Calculated properties

| Crystal | Symmetry | Theory | Result |
|---|---|---|---|
| ScGeTe3 | #11 | r2SCAN+rVV10 | interband ε2 (0.5 eV) 16; interband ε2 (0.75 eV) 10; interband ε2 (1 eV) 8.3; interband ε2 (1.25 eV) 5.7; interband ε2 (1.5 eV) 4.2; interband ε2 (2 eV) 10 |
| LaPd4Cu | #65 | r2SCAN meta-GGA | mean Bader charge (La) 1.68 e; mean Bader charge (Pd) -0.44 e; mean Bader charge (Cu) 0.07 e |
| BaCdSb2 | I4/mmm | r2SCAN+rVV10 | elastic constant (C11) 90.0 GPa; elastic constant (C12) 22.2 GPa; elastic constant (C13) 23.3 GPa; elastic constant (C33) 54.6 GPa; elastic constant (C44) 25.5 GPa; elastic constant (C66) 30.3 GPa |
| Cs3Y2Br9 | #167 | r2SCAN+rVV10 | electron mass (in the ab plane) 14 m_e; electron mass (along c) 1.8 m_e |
| PdPtTe3 | #148 | r2SCAN+rVV10 | electrons per atom (filled shells, Pd 4d) 9.2; band centre from the Fermi level (filled shells, Pd 4d) -3.49 eV; electrons per atom (filled shells, Pt 5d) 8.9; band centre from the Fermi level (filled shells, Pt 5d) -4.05 eV; electrons per atom (filled shells, Te 5s) 1.9; band centre from the Fermi level (filled shells, Te 5s) -11.83 eV |
| EuAgBi | P63/mmc | r2SCAN+rVV10 | absorption of a small sphere in water (400 to 700 nm) 12 μm²/μm³; absorption of a small sphere in water (700 to 1350 nm) 3.1 μm²/μm³ |
| Y2Ga2Al | #127 | r2SCAN meta-GGA | field gradient Vzz (Al) -0.56 ×10²¹ V/m²; field gradient's asymmetry (Al) 0.00; quadrupole coupling size (Al) 2.00 MHz; highest NQR line (Al) 0.599 MHz |
| La2Ag3Zn4Ga | #115 | r2SCAN meta-GGA | unscreened plasma energy of free electrons 3.96 eV; least unscreened plasma energy over polarisations 2.47 eV; lowest plasmon 11.62 eV; plasmonic quality −ε1/ε2 at 633 nm 0.64; sunlight absorbed by an opaque piece 32 %; daylight through a 10 nm film 32 % |